DFT results

[WC] PbZrF6, (110) thin film, thickness: approx. 9 Å: ionization energy = 8.48 eV
[DFT-LDA] MnGeTe3 (R-3), two-dimensional crystal, 2 layers thick: DOS within ~0.2 eV of EF = 0.605 states/eV per atom, spin polarization near EF = 46.60 %, maximum local spin moment = 3.576 μ_B
[r2SCAN meta-GGA] FrRuF6 (R-3m), neutral vacant F site, supercell size: 24 atoms: net μ_spin per cell = 8 μ_B, maximum local spin moment = 1.833 μ_B
[HSE06 hybrid DFT] Ta3Nb4Mn (P4/mmm): theoretical electronic band gap = 0.00 eV
[SevenNet-0 (machine-learned potential)] ZrCuGa (Imm2), neutral vacant Cu site, supercell size: 24 atoms, reference: pure elements: defect formation enthalpy ΔHf = 1.03 eV
[DFT (PBEsol)] FrAt (Pm-3m), (110) surface, 6.6 Å film: surface energy γ = 0.12 J/m^2
[r2SCAN+SOC] Ag2Zn5Al (I4/mmm), neutral Zn vacancy (next to 4 Ag and 8 Zn), 32-atom cell, from the pure elements: defect formation enthalpy ΔHf = 0.18 eV
[HSE06 hybrid DFT] VZrCN (R-3m), (11-20) surface, 6.2 Å film: work function Φ = 3.34 eV
[HSE12s] (100)-oriented InP surface (P42/mnm), d_slab = 14.3 Å: theoretical electronic band gap = 1.81 eV; vs measured: bulk InP (F-43m): band gap = 1.34 eV (298 K)
[DFT (PBEsol)] GeSi2 (P63/mmc), P substitutional on Si (next to 4 Si), 1/24 substitution (remark: doubtful): net μ_spin per cell = 0.293 μ_B, maximum local spin moment = 0.017 μ_B
[HISS] SrThBr6 (Pmma), sheet, 2 layers: theoretical electronic band gap = 4.28 eV
[r2SCAN meta-GGA] Fe2AlSi (P4/mmm): DOS within ~0.2 eV of EF = 0.837 states/eV per atom, mean carrier speed at the Fermi energy = 2.829 10⁵ m/s